revPBE run on ScTi3O4 (space group Cmmm, #65) finished: density of states within about 0.2 eV of the Fermi energy = 0.537 states/eV per atom
DFT (PBE) run on RuCoNiSi6 (space group P3m1, #156) finished: density of states within about 0.2 eV of the Fermi energy = 0.385 states/eV per atom
DFT-LDA run on Au3Ag3Sn2 (space group Pmm2), at 2.5 GPa finished: density of states within about 0.2 eV of the Fermi energy = 0.306 states/eV per atom
PBE+D3(BJ) run on AuAlI4 (space group R-3m, #166) finished: density of states within about 0.2 eV of the Fermi energy = 0.905 states/eV per atom
DFT (PBEsol) run on PbZnSTe (space group P4/mmm, #123), pressurized to 1 GPa finished: density of states within about 0.2 eV of the Fermi energy = 0.329 states/eV per atom, average Fermi velocity = 5.821 10⁵ m/s
DFT (PBE) run on NiFe (space group R-3m, #166) finished: density of states within about 0.2 eV of the Fermi energy = 0.905 states/eV per atom, average Fermi velocity = 3.491 10⁵ m/s, spin polarization around the Fermi energy = -60.99 %, largest local magnetic moment (spin contribution) = 2.528 μB [expt.: Fe0.5Ni0.5 (alloy, Fm-3m): ordered moment 2.54 μB (single crystal, for Fe, 300 K, disordered, neutron scattering)]
r2SCAN meta-GGA run on LaFeSi (space group P4/nmm, #129), uniaxially strained by +0.5% along [110] finished: density of states within about 0.2 eV of the Fermi energy = 0.907 states/eV per atom, E(ε) − E(0) = 0.290 meV atom⁻¹, uniaxial stress (tension positive) = 0.944 GPa
r2SCAN meta-GGA run on cubic BaPbO3 (space group Pm-3m) (remark: doubtful) finished: density of states within about 0.2 eV of the Fermi energy = 0.064 states/eV per atom
DFT-LDA run on Nb4P2O (space group P-6m2, #187) finished: density of states within about 0.2 eV of the Fermi energy = 0.459 states/eV per atom
DFT (PBE) run on Mg3SnSe2Te2 (space group Pmmm) (remark: doubtful) finished: density of states within about 0.2 eV of the Fermi energy = 0.089 states/eV per atom
DFT (PBEsol) run on B1 ZrN finished: density of states within about 0.2 eV of the Fermi energy = 0.328 states/eV per atom, average Fermi velocity = 10.30 10⁵ m/s
DFT (PBEsol) run on Mg3CuO4 (space group Pm-3m), +1% biaxial strain in the (001) plane finished: density of states within about 0.2 eV of the Fermi energy = 0.173 states/eV per atom, E(ε) − E(0) = 1.553 meV atom⁻¹, avg. in-plane stress (+ = tension) = 3.040 GPa
WC run on W3Mo5 (space group Cmm2, #35), uniaxially strained by +1.2% along [100] finished: density of states within about 0.2 eV of the Fermi energy = 0.606 states/eV per atom
DFT-LDA run on MgZn3S4 (space group Pm-3m, #221) (remark: doubtful) finished: density of states within about 0.2 eV of the Fermi energy = 0.110 states/eV per atom
SCAN run on antiperovskite Cr3GaN (space group Pm-3m), +2% biaxial strain in the (001) plane finished: density of states within about 0.2 eV of the Fermi energy = 0.894 states/eV per atom
PW91 run on LaPt5 (space group P6/mmm, #191) finished: density of states within about 0.2 eV of the Fermi energy = 0.712 states/eV per atom